r2SCAN+rVV10 run on S_O near the a-HfO2/monolayer WS2 interface, a-HfO2 side, 1.3 Å from interface 1, site with 3 Hf nearest neighbors (remark: one site in one model; includes a wider rearrangement of the stack; the same calculation in HSE06 missed its lab check) finished: (+2/0) charge transition level above the VBM of monolayer WS2 = 0.36 eV